Crystal	Case	Theory	Remark	Result
amorphous Ga-Zn oxide (Ga:Zn = 1:2)	Ga atom (neighbours O at 1.85, 1.90 and 1.92 Å; nearest metal Zn at 2.87 Å; 1.64 Å from the defect) with the most spin in its sphere at an O vacancy (charge +1; the missing O was bonded to 1 Ga and 2 Zn; nearest metals Ga at 1.6 Å, Zn at 1.9 Å, Zn at 2.1 Å, Ga at 2.9 Å and Zn at 3.4 Å)	HSE06 on r2SCAN geometries	a learned potential made the glass; this form is never the stable one in HSE06	net s spin on the atom (in its PAW sphere) 0.133 electrons; net p spin on the atom (in its PAW sphere) 0.125 electrons; net d spin on the atom (in its PAW sphere) 0.006 electrons
amorphous 1:3:6 indium-gallium-zinc oxide	O atom (neighbours Ga at 1.89 Å (which has 5 O), Zn at 1.95 Å (4 O), Zn at 2.12 Å (4 O), Ga at 2.17 Å (4 O); 2.84 Å from the defect) at an O vacancy with one H 2.4 Å away (charge 0; as H on metal; the missing O was bonded to 1 Ga and 2 Zn; the metals nearest to the vacant site are Zn at 1.6 Å, Ga at 1.8 Å, Ga at 2.7 Å, Zn at 2.9 Å and Zn at 3.4 Å)	LAK on r2SCAN geometries	a learned potential made the glass; this form is never the stable one in HSE06	net s spin on the atom (in its PAW sphere) 0.007 electrons; net p spin on the atom (in its PAW sphere) 0.068 electrons
underdense amorphous InGaZnO$_{4}$ of density 5.53 g/cm³	Ga atom (neighbours O at 1.83 and 1.86 Å; H at 1.73 Å; nearest metal Zn at 3.00 Å; 1.73 Å from the defect) with the most spin in its sphere at an O vacancy holding one H (charge 0; as H on metal; the missing O was bonded to 1 Ga and 2 Zn; nearest metals Zn at 1.6 Å, Zn at 1.8 Å, Ga at 2.2 Å, Zn at 3.3 Å and Ga at 3.3 Å)	HSE06 on r2SCAN geometries	a learned potential made the glass; this form is never the stable one in HSE06	net s spin on the atom (in its PAW sphere) 0.170 electrons; net p spin on the atom (in its PAW sphere) 0.130 electrons; net d spin on the atom (in its PAW sphere) 0.003 electrons
amorphous 1:2:1 indium-gallium-zinc oxide	In atom (neighbours O at 2.18, 2.19, 2.19, 2.22, 2.23 and 2.23 Å; nearest metal Ga at 3.12 Å; 3.92 Å from the defect) at an O vacancy with one H 3.8 Å away (charge 0; as H on metal; the missing O was bonded to 1 In and 2 Ga; the metals nearest to the vacant site are In at 1.5 Å, Ga at 1.8 Å, Zn at 2.3 Å, Ga at 2.8 Å and Zn at 3.7 Å)	r2SCAN	a learned potential made the glass; this form is never the stable one in HSE06	net s spin on the atom (in its PAW sphere) -0.001 electrons; net p spin on the atom (in its PAW sphere) -0.001 electrons; net d spin on the atom (in its PAW sphere) 0.000 electrons